First-principles data

crystal & symmetry & method & ΔH_f [eV atom⁻¹] \\
\hline
Au2 O11 Se4 & C2/c & r2SCAN+rVV10 & -0.6 \\